## ZnGaInO4 (P2/m), N_O, Ga and Zn ordered in rows, charge 0, spin 1/2, on the O site with 2 Ga and 2 Zn at a mean 2.03 Å, about Cs symmetry, nucleus: In with 6 O at 2.14 to 2.22 Å, 3.22 Å from the atom with the most spin
HSE06 results
remark: the isotropic part lacks core polarization
A(¹¹⁵In) principal value (smallest in magnitude): -25.2 MHz
intermediate-magnitude principal value of the ¹¹⁵In hyperfine tensor: -25.4 MHz
largest-magnitude principal value of the ¹¹⁵In hyperfine tensor: -26.1 MHz

## bixbyite In2O3, Zn_In, charge 0, spin 1/2, on the In site with 6 O at a mean 2.19 Å, about C2 symmetry, nucleus: In with 6 O at 2.12 to 2.24 Å, 2.24 Å from the atom with the most spin, mean of 2 alike
HSE06 results
remark: a lower, rearranged state exists; the isotropic part lacks core polarization
A(¹¹⁵In) principal value (smallest in magnitude): -64.2 MHz
intermediate-magnitude principal value of the ¹¹⁵In hyperfine tensor: -65.0 MHz
largest-magnitude principal value of the ¹¹⁵In hyperfine tensor: -67.4 MHz

## zinc blende InP (F-43m), v_In, charge -1, spin 1, about C2v symmetry, nucleus: In with 4 P at 2.56 Å, 4.8 Å from the atom with the most spin, mean of 6 alike
HSE06 results
remark: a lower, rearranged state exists; the ground state is unsure; the isotropic part lacks core polarization
A(¹¹⁵In) principal value (smallest in magnitude): -6.68 MHz
intermediate-magnitude principal value of the ¹¹⁵In hyperfine tensor: -6.80 MHz
largest-magnitude principal value of the ¹¹⁵In hyperfine tensor: -7.30 MHz